Calculated properties

Ag3Te [C2/m] / DFT (PBEsol) / average DOS within approximately ±0.4 eV of the Fermi level: 0.240 states/eV per atom